Calculated properties

Within r²SCAN+rVV10, a neutral F interstitial in ScIn2Ga2N5 (R3m) (30-atom cell, from the pure elements) is found to have a defect formation enthalpy ΔH_f of -0.57 eV. A neutral Al-on-Cu antisite (next to 8 Al and 4 Pt) in Pt3Cu2Al3 (P4mm) (32-atom cell, from the pure elements) was studied in r²SCAN, where its defect formation enthalpy ΔH_f equals -0.56 eV. Within PET-OMat-S (machine-learned potential), neutral antisite iron on the cobalt sublattice (FeCo) (8-fold site) in AlCoFe (P3m1) (36-atom host supercell, chemical potentials taken from the elemental phases) is found to have a defect formation enthalpy ΔH_f of 0.47 eV. Neutral copper at an interstitial site (Cu_{i}) in Sn3HfO8 (P2) (24-atom host supercell, chemical potentials taken from the elemental phases) was studied in GGA-PBEsol, where its defect formation enthalpy ΔH_f equals 3.66 eV.